Task: estimate the r2SCAN+rVV10 result for neutral antisite Pt on the Al sublattice (Pt_{Al}) (site 3 of 3) in Pt2Ni3Al5 [No. 123] (40-atom supercell, elemental reference states) (remark: doubtful: it includes the strain energy of another functional's geometry).
Answer: formation energy 0.6 eV

Q: What does DFT-PBEsol give for neutral interstitial O (O_{i}) in ScZr2InN [No. 123] (30-atom supercell, elemental reference states)?
A: The formation energy is -3.9 eV.

Q: What does DFT-r2SCAN give for a neutral vacant P site (Va_{P}) (site 2 of 3) in ordered NbAs0.375P0.625 [No. 35] (32-atom supercell, elemental reference states)?
A: The formation energy is 4.5 eV.

Task: estimate the TM result for a neutral vacant Al site (Va_{Al}) (next to 4 P) in Ga3Al3P4As2 [No. 8] (36-atom supercell, elemental reference states) (remark: doubtful: it includes the strain energy of another functional's geometry).
Answer: formation energy 4.7 eV

Q: What does r2SCAN+SOC give for neutral antisite Ag on the Mg sublattice (Ag_{Mg}) (next to 4 Ag, 8 Ca and 2 Mg) in Ca3Mg2Ag [No. 12] (36-atom supercell, elemental reference states) (remark: doubtful: it includes the strain energy of another functional's geometry)?
A: The formation energy is -0.5 eV.

Task: estimate the MS-B86bl result for a neutral H interstitial in SrAgO2 [P4/mmm] (32-atom cell, from the pure elements) (remark: doubtful: it includes the strain energy of another functional's geometry).
Answer: formation energy -0.2 eV

Q: What does DFT-r2SCAN give for a neutral vacant Nb site (Va_{Nb}) (next to 6 Mo and 2 Rh) in Nb6Mo5Rh [No. 12] (24-atom supercell, elemental reference states)?
A: The formation energy is 4.3 eV.

Task: estimate the DFT (LDA) result for neutral antisite Au on the Sn sublattice (Au_{Sn}) in AgAu3Sn [No. 15] (30-atom supercell, elemental reference states) (remark: doubtful: it includes the strain energy of another functional's geometry).
Answer: formation energy 0.4 eV

Q: What does DFT (LDA) give for a neutral vacant O site (Va_{O}) (next to 1 Mg, 2 Sn and 1 Zn) in Mg3ZnSn2O8 [No. 44] (28-atom supercell, elemental reference states) (remark: doubtful: it includes the strain energy of another functional's geometry)?
A: The formation energy is 4.8 eV.

Task: estimate the PET-OMat-S (machine-learned potential) result for a neutral vacant Ni site (Va_{Ni}) (next to 6 Fe, 2 Mn, 3 Ni and 1 Pd) in Mn2Fe4PdNi5 [No. 10] (24-atom supercell, elemental reference states).
Answer: formation energy 2.0 eV

Task: estimate the SevenNet-l3i5 (machine-learned potential) result for a neutral S vacancy (site 5 of 5) in TiSn3S5Se3 [P1] (24-atom cell, from the pure elements) (remark: doubtful: it includes the strain energy of another functional's geometry).
Answer: formation energy 1.0 eV

Q: What does optB88-vdW give for a neutral Sb vacancy (site 2 of 5) in Ga6PSb5 [Pm] (24-atom cell, from the pure elements) (remark: doubtful: it includes the strain energy of another functional's geometry)?
A: The formation energy is 2.0 eV.